Formula  Functional  Remark  Reaction threshold energy from thermochemistry at 0 K [eV]
the gas-phase dissociative ionization e⁻ + TeHCl → TeH + Cl⁺ + 2 e⁻  CCSD(T)//ωB97X-D3(BJ)  not checked against measurements  15.34
process MoO<sub>2</sub>Br<sub>2</sub>(g) + e⁻ → MoOBr<sub>2</sub>(g) + O⁺(g) + 2e⁻  r2SCAN-D4//ωB97X-D3(BJ)  not checked against measurements  20.07